Computed values

RPBE//r2SCAN+rVV10 gives the reaction H(surface) + 1/2 I2(g) → I(surface) + 1/2 H2(g) on I-for-H exchanged 4H-SiC(000-1) (6.1 per nm²) starting from one H on every top C (0.98 nm² cell) (remark: r2SCAN+rVV10 missed its lab check on metals; on the hexagonally stacked one of this polytype's two terraces) a mean reaction energy between zero coverage and this coverage of 1.23 eV.
r2SCAN on HSE06 geometries gives Li on Al's site next to Mg on Al's site in wurtzite AlN (P63mc) (charge -1, spin 1, about Cs symmetry, nucleus: N with 2 Al at 1.85 Å, 1 Mg at 2.02 Å and 1 Li at 2.15 Å, with the most spin) a ¹⁴N nuclear quadrupole coupling constant of 5.53 MHz and a local spin population from Voronoi analysis of 0.726 electrons.
r2SCAN meta-GGA gives a nearest-neighbor O(i)–In(Ga) pair in beta-gallium oxide (C2/m, #12) (charge -2, on the O site with 3 Ga at 1.84 to 1.94 Å and the Ga site with 6 O at 1.94 to 2.07 Å) an average Bader charge of 2 O atoms 1.3 Å from the defect center of -1.31 e, a Bader charge of one Ga atom 1.9 Å from the defect center of 1.95 e, a Bader charge of one Ga atom 2.4 Å from the defect center of 1.98 e, a Bader charge of one O atom 2.6 Å from the defect center of -1.32 e, an average Bader charge of 2 O atoms 2.7 Å from the defect center of -1.31 e and a Bader charge of one O atom 2.8 Å from the defect center of -1.31 e.
rev-vdW-DF2 predicts that atomic H on the Mo/Si-terminated tetragonal MoSi2(110) surface (the most weakly bound atom of an adsorbed layer of 9.3 H atoms/nm² (5 per cell), with the others left on the surface, most stable site) (remark: metastable, as a structure with two adatoms bonded lies lower) has a smallest of the three hydrogen vibration frequencies in the rigid-lattice approximation of 563 cm⁻¹, a frequency ν of the second stiffest of the three localized H modes with the host held fixed of 843 cm⁻¹ and a vibrational wavenumber of H in the frozen host (highest of its three modes) of 1499 cm⁻¹.
RPBE on r2SCAN geometries predicts that interstitially incorporated Zn in amorphous MoN (relaxed from the largest voids, mean over sites) (remark: not checked against measurements; a learned potential made the glass) has a solution energy with respect to elemental bulk Zn of 1.13 eV.
HSE06-D3(BJ)//r2SCAN+rVV10 with a CCSD(T) cluster correction gives the reaction O-SiH3* + HCOOH → O-SiH2(O2CH)* + H2 (co-reactant's ligand exchange; following O-H* + SiH3(NiPr2) → O-SiH3* + HNiPr2; the grafted Si is bonded to one O of the surface) on α-cristobalite SiO2(101) with 4.9 single silanols per nm² (1.63 nm² cell) (remark: r2SCAN+rVV10 missed its lab check on barriers) an activation energy E_a measured from the adsorbed state of 1.54 eV, a saddle-point energy relative to the reactant asymptote of 0.78 eV and a backward activation energy from the adsorbed product complex of 1.73 eV.
HSE06 hybrid DFT gives a nearest-neighbor Nb(Zr)–Ge(Zr) pair in monoclinic zirconia (P21/c, #14) (charge -2, spin 1/2, about C1 symmetry, nucleus: Nb with 7 O at 2.00 to 2.28 Å, part of the defect and with the most spin) (remark: transition-metal guests' couplings missed their lab check; the orbital term is left out, and may be large) an anisotropic hyperfine constant b of ⁹³Nb (A∥ = a + 2b) of -95.9 MHz.
RPBE-D3(0) on r2SCAN+rVV10 geometries gives one H2 molecule on freestanding 1H-MoS2 monolayer with a Mo-centred vacancy complex that removes all six bonded S (remark: r2SCAN+rVV10 missed its lab check on the few such cases measured; the empty opening is metastable; the gas bonds to the opening on its way, and may stay there; the molecule splits and forms again on the way; the molecule can also react with the sheet; partly strain, at r2SCAN+rVV10's lattice constant) an energy at the translocation transition state relative to the isolated gas species and membrane of 0.197 eV and a through-plane migration barrier (physisorbed state → TS) of 0.272 eV.
HSE06 hybrid DFT gives As on In's site in zinc-blende InP (F-43m) (charge +1, spin 1/2, about Td symmetry, nucleus: In with 4 P at 2.56 to 2.57 Å, 6.5 Å from the atom with the most spin, mean of 12 alike) a local spin population from Voronoi analysis of 0.002 electrons and a PAW-sphere p spin population of the atom of 0.002 electrons.
ωB97M-V/SMD//B3LYP-D4 predicts that the aqueous reaction H2O2 + Hf(OH)3(OHfF3) → HfF3(OOH) + Hf(OH)4 (undissociated molecules at 1 mol/L in pure water, no explicit solvent) (remark: checked against only a few measurements) has a Δ_rG(25 °C) of 11.2 kJ mol⁻¹ and an electronic reaction energy of 19.5 kJ mol⁻¹.
HSE06 (partly with r2SCAN force constants) + T-matrix and Boltzmann transport predicts that an Al(i) center in cubic boron nitride (charge +1, no free-carrier scattering, 1e20 defects/cm³) (remark: the same calculation in r2SCAN missed its lab check on dopants that give free carriers; the defect's scattering is probably a little low; from a small supercell, whose images affect the defect strongly) has a mode-averaged phonon-defect scattering rate at 3 THz with only the interatomic force constants (IFCs) perturbed of 3.9 ns⁻¹, a mode-averaged phonon-defect scattering rate at 4 THz with only the interatomic force constants (IFCs) perturbed of 20 ns⁻¹, a mode-averaged phonon-defect scattering rate at 6 THz with only the interatomic force constants (IFCs) perturbed of 480 ns⁻¹, a mode-averaged phonon-defect scattering rate at 8 THz with only the interatomic force constants (IFCs) perturbed of 290 ns⁻¹, a mode-averaged phonon-defect scattering rate at 12 THz with only the interatomic force constants (IFCs) perturbed of 170 ns⁻¹ and a mode-averaged phonon-defect scattering rate at 16 THz with only the interatomic force constants (IFCs) perturbed of 220 ns⁻¹.
rev-vdW-DF2 gives the reaction CHCHCHCHC* → CHCHC* + C2H2* on Si-terminated ZrSi2(021) (axes c < a < b) (remark: not checked against measurements) a ΔE of reaction with adsorbates at infinite separation of -0.56 eV.
collision-limit rate theory on r2SCAN-D4//ωB97X-D3(BJ) predicts that the gas-phase reaction of RhH(CO)3 with GeH4 giving the oxidative-addition product RhH2(GeH3)(CO)3 (remark: the same calculation in ωB97M-V missed its lab check on rates; no saddle was found, and the real rate may be far lower; may be far slower at low pressure) has a decadic logarithm of an upper limit on the reaction rate constant in cm³ per molecule per second at 100 °C in the high-pressure limit of -9.5, a decadic logarithm of an upper limit on the reaction rate constant in cm³ per molecule per second at 200 °C in the high-pressure limit of -9.5, a decadic logarithm of an upper limit on the reaction rate constant in cm³ per molecule per second at 300 °C in the high-pressure limit of -9.4 and a decadic logarithm of an upper limit on the reaction rate constant in cm³ per molecule per second at 400 °C in the high-pressure limit of -9.4.
r2SCAN meta-GGA predicts that the nearest metal to an H on metal at an O vacancy holding one H (charge -1; with two electrons trapped on metals) in amorphous indium gallium zinc oxide with an atomic ratio of In:Ga:Zn = 1:1:2 (remark: such values missed their lab check; a learned potential made the glass; some sites may ionize in a larger cell; some sites include a lasting rearrangement of the glass; most sites are probably less stable than at charge +1) has an absolute ⁶⁷Zn C_Q (mean of 18 sites where that metal is Zn) of 20.5 MHz, a smallest absolute ⁶⁷Zn NQCC (C_Q) of 18 sites with Zn in that position of 10.8 MHz, a ⁶⁷Zn NMR quadrupolar coupling magnitude abs(C_Q), highest of 18 Zn sites of 37.3 MHz and a spread (1 s.d.) in the absolute value of the nuclear quadrupole coupling constant C_Q of ⁶⁷Zn among 18 sites where the atom is zinc of 5.6 MHz.
r2SCAN meta-GGA predicts that a Ge dangling bond (backed by two Si and one Ge) with N in place of the Ge near the interface of SiO2 on relaxed Si0.5Ge0.5(001) (0.5 Å into the Si0.5Ge0.5 from interface 2) (remark: one site in one model; the same calculation in HSE06 missed its lab check) has a (0/-1) charge transition level above the VBM of Si0.5Ge0.5 of 0.59 eV.
r2SCAN meta-GGA predicts that polar orthorhombic (Pca21) HfO2 with La on 6.25% of the cation sites and compensating vacancies on 1.56% of the O sites, with the dopants filling adjacent cation planes in turn, normal to the polar phase's b axis (stress-free, Hf30La2O63 cell, uniform polarization reversal with the polar and spacer layers swapping roles) (remark: not checked against measurements) has a ΔE(reversed − initial), same dopant site occupancy of 15.5 meV per formula unit and a half the switched polarization along c of 46.3 μC/cm2.